DFT results

Q: What does r2SCAN+rVV10 give for ordered Rb0.25K0.25Na0.5I [P2/m]?
A: The mean atoms-in-molecules (AIM) basin volume for Rb is 29.0 Å3, the mean atoms-in-molecules (AIM) basin volume for K is 23.0 Å3, the mean atoms-in-molecules (AIM) basin volume for Na is 10.6 Å3 and the mean atoms-in-molecules (AIM) basin volume for I is 59.4 Å3.

Q: What does DFT-r2SCAN give for LaMg6In6 [Immm]?
A: The mean atoms-in-molecules (AIM) basin volume for La is 26.6 Å3, the mean atoms-in-molecules (AIM) basin volume for Mg is 7.9 Å3 and the mean atoms-in-molecules (AIM) basin volume for In is 39.9 Å3.

Task: estimate the DFT-r2SCAN result for TiFePtZn [F-43m].
Answer: mean atoms-in-molecules (AIM) basin volume for Ti 9.4 Å3, mean atoms-in-molecules (AIM) basin volume for Fe 13.2 Å3, mean atoms-in-molecules (AIM) basin volume for Pt 21.5 Å3 and mean atoms-in-molecules (AIM) basin volume for Zn 11.8 Å3

Q: What does r2SCAN+rVV10 give for RbLiPdCl6 [P312]?
A: The mean atoms-in-molecules (AIM) basin volume for Rb is 28.4 Å3, the mean atoms-in-molecules (AIM) basin volume for Li is 3.5 Å3, the mean atoms-in-molecules (AIM) basin volume for Pd is 12.6 Å3 and the mean atoms-in-molecules (AIM) basin volume for Cl is 30.3 Å3.

Q: What does r2SCAN+U give for Ag2Mn(BO3)2 [R-3]?
A: The mean atoms-in-molecules (AIM) basin volume for Ag is 16.5 Å3, the mean atoms-in-molecules (AIM) basin volume for Mn is 6.7 Å3, the mean atoms-in-molecules (AIM) basin volume for B is 1.6 Å3 and the mean atoms-in-molecules (AIM) basin volume for O is 12.2 Å3.

Q: What does r2SCAN+U+rVV10 give for Mg3VBr8 [R-3m]?
A: The mean atoms-in-molecules (AIM) basin volume for Mg is 5.9 Å3, the mean atoms-in-molecules (AIM) basin volume for V is 12.2 Å3 and the mean atoms-in-molecules (AIM) basin volume for Br is 35.7 Å3.

Task: estimate the DFT-r2SCAN result for Y3PdSi3 [Imm2].
Answer: mean atoms-in-molecules (AIM) basin volume for Y 16.4 Å3, mean atoms-in-molecules (AIM) basin volume for Pd 24.1 Å3 and mean atoms-in-molecules (AIM) basin volume for Si 25.1 Å3

Task: estimate the DFT-r2SCAN result for CaMnIn5 [P4/mmm].
Answer: mean atoms-in-molecules (AIM) basin volume for Ca 14.3 Å3, mean atoms-in-molecules (AIM) basin volume for Mn 16.2 Å3 and mean atoms-in-molecules (AIM) basin volume for In 28.0 Å3